DFT results

MACE-MPA-0 (machine-learned potential) run on B2 AuZn finished: enthalpy of formation = -0.2 eV per atom [measured: formation enthalpy -46.1 kJ/mol, or -0.239 eV/atom (298 K)]